Calculations on cubic Ar(110) on top of M'-GdTaO<sub>4</sub>(001) with r²SCAN+rVV10 with HSE06 band edges (remark: 4f levels left out) yield a valence offset (film less substrate) of -2.94 eV and a conduction offset (film less substrate) of 1.87 eV. With r²SCAN+rVV10 with HSE06 band edges, we obtain for trigonal La<sub>2</sub>O<sub>2</sub>S(0001) on top of trigonal CaMg<sub>2</sub>N<sub>2</sub>(0001) a valence offset (film less substrate) of -2.08 eV and a conduction offset (film less substrate) of -1.30 eV. Calculations on trigonal Tm<sub>2</sub>O<sub>2</sub>S(01-11) on top of chalcopyrite CaGeN<sub>2</sub>(100) with r²SCAN+rVV10 with HSE06 band edges (remark: 4f levels left out) yield a valence offset (film less substrate) of -0.350 eV and a conduction offset (film less substrate) of -0.227 eV. With r²SCAN+rVV10 with HSE06 band edges, we obtain for monoclinic Lu<sub>2</sub>WO<sub>6</sub>(101) on top of tetragonal Ba<sub>2</sub>OTe(001) a valence offset (film less substrate) of -2.91 eV and a conduction offset (film less substrate) of -0.583 eV.